PBE gives MoCoZnCl7 (Cmc2_1) an energy of formation of -0.88 eV/atom.
r2SCAN gives AuBa2P (R-3m) an energy of formation of -1.05 eV/atom.